Calculated properties

| crystal | space group | system | functional | remark | result |
|---|---|---|---|---|---|
| MgHgS2 | I-42d | neutral Hg vacancy, 40-atom cell | PBEsol+D3(BJ) | doubtful: the moment doesn't fit the electron count, so bands are partly filled on this k-mesh | cell spin magnetic moment 1.852 Bohr magnetons; largest atomic spin magnetic moment 0.164 Bohr magnetons |
| CsLiPbSe2 | - | (001) film, about 10 Å thick (on the ordered crystal's own axes), with Rb for the outermost Cs | HSE12 | - | calculated minimum direct band gap 2.515 eV |
| MoNTa | P4/nmm | substitutional tin impurity at the tantalum site, 1 in 8 | r²SCAN+rVV10 | - | DOS near E_F (about ±0.4 eV) 0.283 states/eV per atom |
| AgPd5Si | P4/mmm | substitutional nickel impurity at the palladium site (12-fold site), 1 in 20 | DFT-r2SCAN | - | DOS near E_F (about ±0.4 eV) 0.603 states/eV per atom |
| Ir3MgSb4Sr2 | P-4m2 | neutral antimony antisite on the iridium site (4-fold site), 30-atom cell, from the pure elements | MACE-MPA-0 (machine-learned potential) | - | formation energy 0.4 eV |
| Co4Hf5Li6Ti | Amm2 | - | MACE-MPA-0 (machine-learned potential) | - | volume per atom 17 Å^3/atom |
| InAlAsSb | Pmn21 | (110) surface, 3.7 Å film | DFT (LDA) | - | VBM depth below vacuum 5.3 eV |
| HfN2Zr (100) surface | Pmmn | 14.1 Å film | r²SCAN+D3(BJ) | - | calculated energy gap 0.0 eV |